Crystal; System; Functional; Remark; Surface energy (mean of both faces, relative to the crystal and free H2O at 0 K) [J/m²]; Energy change from the bare film (per H2O taken up, negative if favorable) [eV]
m-HfO2 (100) slab in vacuum (P21/c, 6 cation layers); 3 H2O(ads) per side per cell, cell area 27 Å²; r2SCAN+rVV10; this method missed its lab check; -0.46; -1.504